SrPtP in P6̄m2, no. 187 by AM05 -> density of states within about 0.2 eV of the Fermi level 0.416 states/eV per atom, mean Fermi velocity 6.693 10⁵ m/s
Mg₂IrCu₃ in R3̄m, no. 166 by HSE06 -> density of states within about 0.2 eV of the Fermi level 0.330 states/eV per atom